First-principles data

reaction RuO(dmbd)* → RuO* + dmbd* on Ru(10-11), dmbd: 2,3-dimethylbutadiene by RPBE//rev-vdW-DF2 (remark: this method puts whole depositions too far uphill) => reaction energy (each species adsorbed separately) -0.18 eV
Mo(C<sub>2</sub>H<sub>4</sub>)Cl<sub>4</sub>* dissociation into MoCl<sub>4</sub>* and C<sub>2</sub>H<sub>4</sub>* on Mo(110) by rev-vdW-DF2 (remark: this method puts whole depositions too far uphill) => reaction energy (each species adsorbed separately) -1.06 eV